First-principles data

Formula & Space group & System & Method & Formation energy [eV] \\
\hline
Li2MnF5 & C2/c & neutral Li interstitial, 32-atom cell, from the pure elements & r²SCAN+rVV10 & -2.77 \\